DFT results

## Ba₃O₂Te in I4/mmm, no. 139, temperature: 1200
self-consistent phonons (a learned potential corrected by PBEsol, on DFT's structure as the potential relaxed it when warm) results
lowest static frequency in the superlattice at 1200 K by SCPH in a potential corrected to PBEsol: -7 cm⁻¹
static frequency of the softest mode that doubles the cell at 1200 K by SCPH in a potential corrected to PBEsol: 20 cm⁻¹
static frequency of the lowest optical mode at Γ at 1200 K by SCPH in a potential corrected to PBEsol: 44 cm⁻¹
anharmonicity σ at 1200 K by SCPH as relaxed by a learned potential corrected to PBEsol: 0.57
volume at 1200 K by SCPH in a potential corrected to PBEsol: 29.33 Å³ per atom
vibrational free energy at 1200 K by SCPH in a potential corrected to PBEsol: -625.5 meV per atom